At the GAM level, rhombohedral calcium lanthanum tantalum selenide (Ca$_{2}$LaTaSe$_{6}$) (R$\bar{3}$) shows a lowest ω$_{opt}$(Γ) (< 0 if imaginary) of -60.45 cm-1.
According to DFT (LDA), HfZr2C (Cmmm) has an enthalpy of formation of -0.42 eV per atom.
At the rVV10 level, orthorhombic IF$_{5}$ (Cmc2$_{1}$) shows a lowest ω$_{opt}$(Γ) (< 0 if imaginary) of -40.17 cm-1.
At the DFT-PBEsol level, CsRbCaH4 (I4mm) (remark: without LO-TO splitting) shows a highest optical phonon frequency at Γ of 1119 cm-1.